DFT results

SrN6 (space group Fddd), Si substituting for N (3-fold site), 1 in 36
functional: r2SCAN
lattice constant a: 6.192 Å
lattice constant b: 11.53 Å
cell length c: 12.04 Å
avg. dopant–NN distance: 1.648 Å
ΔV/V (per-atom volumes): 2.887 %